{"compound": "Al3Cu2", "space_group": "P-3m1", "system": "uniaxial [11-20] strain of +2%, laterally clamped", "method": "DFT (r2SCAN)", "mean nearest-neighbour (NN) spacing [Å]": 2.461, "shortest Cu–X distance (X in the first shell) [Å]": 2.449, "longest Cu–neighbour distance in the first coordination sphere [Å]": 2.893}
{"compound": "Ge3Si11", "space_group": "I-4m2", "system": "using the Sn3Si11 cell parameters", "method": "DFT (r2SCAN)", "mean nearest-neighbour (NN) spacing [Å]": 2.453, "average nearest-neighbor distance at the 4-coordinate Ge site [Å]": 2.480}